{"compound": "pristine (10-10)-oriented slab of wurtzite-phase ZnO", "system": "Cl atom (bonded to 2 Zn of the surface) of reacted MoO2Cl2 (split into ClMoO2 (on O and Zn) and Cl (on Zn)), coverage 0.75 per nm²", "method": "r2SCAN ΔSCF on r2SCAN+rVV10 geometries", "remark": "not checked against measurements; other products may be lower", "Cl 2p3/2 binding energy shift relative to Cl bonded to Mo in gas-phase MoO₂Cl₂ [eV]": -2.92, "initial-state component of the Cl 2p3/2 binding energy shift with respect to Cl bound to Mo in gaseous MoO₂Cl₂ [eV]": -1.63, "final-state contribution to the Cl 2p3/2 core-level shift relative to Cl bonded to Mo in gas-phase MoO₂Cl₂ [eV]": -1.29}
{"compound": "bare TiN (100) substrate", "system": "Cl atom (bonded to W, and to Ti of the surface; one of 4 alike) of intact adsorbed WCl5, coverage 0.86 per nm²", "method": "PBEsol ΔSCF on r2SCAN+rVV10 geometries", "remark": "not checked against measurements", "BE(Cl 2p3/2) + Φ(adsorbate-free surface) − BE(Cl 2p3/2, Cl bonded to H in HCl gas) [eV]": -5.47}
{"compound": "bare NiAl (110) substrate", "system": "Cl atom (bonded to W) of intact adsorbed WCl6, coverage 1.08 per nm²", "method": "RPBE ΔSCF on r2SCAN+rVV10 geometries", "remark": "not checked against measurements; partly dissociated, with a bond stretched by over 18%; may be in another magnetic state; at best metastable, as a reacted form is lower; a charge-transfer final state, so the main line may lie higher", "BE(Cl 2p3/2) + Φ(adsorbate-free surface) − BE(Cl 2p3/2, Cl bonded to W in WCl₆ gas) [eV]": -3.40}
{"compound": "Ir(111), with a quarter layer of O in fcc hollows (2×2)", "system": "Cl atom (in Cl3MoO; bonded to Mo; one of 2 alike) of reacted MoOCl4 (split into Cl3MoO (on Ir and O) and Cl (on Ir)), coverage 0.98 per nm²", "method": "PBEsol ΔSCF on r2SCAN+rVV10 geometries", "remark": "not checked against measurements; other products may be lower", "BE(Cl 2p3/2) + Φ(adsorbate-free surface) − BE(Cl 2p3/2, Cl bonded to Mo in MoOCl₄ gas) [eV]": -2.16}
{"compound": "hydroxylated α-Al2O3(0001), with 15.3 bridging OH per nm²", "system": "Cl atom (bonded to W; accepting 2 H bonds from O; one of 3 alike) of intact adsorbed WOCl4, coverage 0.73 per nm²", "method": "r2SCAN ΔSCF on r2SCAN+rVV10 geometries", "remark": "not checked against measurements; a bond of the surface opens; less sure, as electrons probably drifted into a level that the hole pulls down", "Cl 2p3/2 binding energy shift relative to Cl bonded to W in gas-phase WOCl₄ [eV]": -2.61, "final-state contribution to the Cl 2p3/2 core-level shift relative to Cl bonded to W in gas-phase WOCl₄ [eV]": -0.90}
{"compound": "amorphous SiO₂ bearing 4.1 OH groups per square nanometer", "system": "Cl atom (in Cl2Sn; bonded to Sn; one of 2 alike) of the adsorbed product of the step O-H* + O-SnCl3* → (O)2SnCl2* + HCl (earlier: SnCl4 binds at O-H and loses Cl as HCl), coverage 0.69 per nm²", "method": "r2SCAN ΔSCF on r2SCAN+rVV10 geometries", "remark": "not checked against measurements; one small patch, and a learned potential made the glass; the surface is metastable, as it has a lower form; the product may have lower forms", "Cl 2p3/2 binding energy shift relative to Cl bonded to Sn in gas-phase SnCl₄ [eV]": -0.63, "initial-state component of the Cl 2p3/2 binding energy shift with respect to Cl bound to Sn in gaseous SnCl₄ [eV]": 0.05, "final-state contribution to the Cl 2p3/2 core-level shift relative to Cl bonded to Sn in gas-phase SnCl₄ [eV]": -0.68}
{"compound": "clean monoclinic ZrO₂(-111) slab", "system": "Cl atom (bonded to 2 Zr of the surface) of reacted SiH3Cl (split into SiH3 (on O) and Cl (on Zr)), coverage 0.75 per nm²", "method": "PBEsol ΔSCF on r2SCAN+rVV10 geometries", "remark": "not checked against measurements; other products may be lower", "Cl 2p3/2 binding energy shift relative to Cl bonded to Si in gas-phase SiH₃Cl [eV]": -2.98}
{"compound": "bare Co(0001)", "system": "Cl atom (bonded to 3 Co of the surface; one of 4 alike) of reacted SnCl4 (split into Sn (on Co) and 4 × Cl (on Co)), coverage 1.19 per nm²", "method": "PBEsol ΔSCF on r2SCAN+rVV10 geometries", "remark": "not checked against measurements; other products may be lower", "BE(Cl 2p3/2) + Φ(adsorbate-free surface) − BE(Cl 2p3/2, Cl bonded to Sn in SnCl₄ gas) [eV]": -2.46}
{"compound": "pristine tungsten (110) substrate", "system": "Cl atom (bonded to 3 W of the surface; one of 4 alike) of reacted SnCl4 (split into Sn (on W) and 4 × Cl (on W)), coverage 0.88 per nm²", "method": "RPBE ΔSCF on r2SCAN+rVV10 geometries", "remark": "not checked against measurements; other products may be lower", "BE(Cl 2p3/2) + Φ(adsorbate-free surface) − BE(Cl 2p3/2, Cl bonded to Sn in SnCl₄ gas) [eV]": -1.87}
{"compound": "AlN(0001), with three F for every four top Al atoms", "system": "Cl atom (bonded to Mo; one of 2 alike) of intact adsorbed MoO2Cl2, coverage 1.00 per nm²", "method": "HSE06 ΔSCF on r2SCAN+rVV10 geometries", "remark": "not checked against measurements; the slab has an unscreened polarization field; a bond of the surface opens; less sure, as electrons probably drifted into a level that the hole pulls down", "Cl 2p3/2 binding energy shift relative to Cl bonded to Mo in gas-phase MoO₂Cl₂ [eV]": -0.58}
{"compound": "(111)-oriented CoSi₂ with a bare surface ending in the atomic planes Si, Co, Si", "system": "Cl atom (bonded to Si of the surface; one of 2 alike) of reacted NbCl5 (split into Cl3Nb (on Co and Si) and 2 × Cl (on Si)), coverage 0.91 per nm²", "method": "r2SCAN ΔSCF on r2SCAN+rVV10 geometries", "remark": "not checked against measurements; other products may be lower", "ΔE_B(Cl 2p3/2) + Φ(adsorbate-free surface), relative to the average over 5 Cl bonded to Nb in gaseous NbCl₅ [eV]": -2.31, "initial-state part of the Cl 2p3/2 shift (relative to Cl bonded to Nb in gaseous NbCl5, a mean over 5 such atoms, after adding the adsorbate-free surface's work function) [eV]": -0.27, "final-state (screening) part of the Cl 2p3/2 shift (relative to Cl bonded to Nb in gaseous NbCl5, a mean over 5 such atoms, after adding the adsorbate-free surface's work function) [eV]": -2.04}
{"compound": "half-monolayer (2×1) phase of O in triply coordinated sites on Mo(110)", "system": "Cl atom (in Cl4Ta; bonded to Ta, and to 2 Mo of the surface) of reacted TaCl5 (split into Cl4Ta (on Mo and O) and Cl (on Mo)), coverage 0.89 per nm²", "method": "PBEsol ΔSCF on r2SCAN+rVV10 geometries", "remark": "not checked against measurements; other products may be lower", "ΔE_B(Cl 2p3/2) + Φ(adsorbate-free surface), relative to the average over 5 Cl bonded to Ta in gaseous TaCl₅ [eV]": -1.78}